{"formula": "orthorhombic Hf₂ZrNbN₄", "sg": "Cmmm", "case": "neutral vacant niobium site, 32-atom supercell", "xc": "PBEsol", "density of states within about 0.4 eV of the Fermi level [states/eV per atom]": 0.295}
{"formula": "Nb2WCN2", "sg": "P3m1", "xc": "PBE", "remark": "doubtful", "density of states within about 0.4 eV of the Fermi level [states/eV per atom]": 0.174}
{"formula": "θ-Al₂Cu", "case": "neutral vacant aluminum site, 24-atom supercell", "xc": "PBEsol", "density of states within about 0.4 eV of the Fermi level [states/eV per atom]": 0.378}
{"formula": "trigonal MoSi₃C₄", "sg": "P3m1", "case": "substitutional phosphorus on the carbon site (site 4 of 4), substitution level 1/16", "xc": "PBE", "density of states within about 0.4 eV of the Fermi level [states/eV per atom]": 0.269}
{"formula": "GeIn₂Te₄", "case": "neutral vacant indium site in a sheet, 28-atom supercell", "xc": "r2SCAN", "density of states within about 0.4 eV of the Fermi level [states/eV per atom]": 0.365}
{"formula": "WTiTe₂Se₂", "case": "two-dimensional (2D) nanosheet", "xc": "r2SCAN", "density of states within about 0.4 eV of the Fermi level [states/eV per atom]": 0.500}
{"formula": "hexagonal CaCuP", "sg": "P6₃/mmc", "case": "substitutional gold on the copper site, substitution level 1/8", "xc": "r2SCAN+SOC", "remark": "doubtful: the average over energy may be far from the value at the Fermi level itself, and can even change the other way", "density of states within about 0.4 eV of the Fermi level [states/eV per atom]": 0.169}
{"formula": "trigonal TaMoS₃Se", "sg": "P3m1", "case": "neutral vacant sulfur site (site 3 of 3), 24-atom supercell", "xc": "r2SCAN+rVV10", "density of states within about 0.4 eV of the Fermi level [states/eV per atom]": 0.217}